* clean RuAl(110) slab, surface Ru atom (bonded to 6 Al and 4 Ru, and to 2 Cl of the adsorbate; 0.2 Å above the adsorbate-free surface's top heavy atom) beside reacted SOCl2 (split into OS (on Al and Ru) and 2 × Cl (on Al and Ru)), 1.00 nm⁻² coverage: RPBE ΔSCF on r2SCAN+rVV10 geometries (remark: its lab check passed, but had no case like this; other products may be lower) Ru 3d5/2 BE shift from the substrate signal 0.15 eV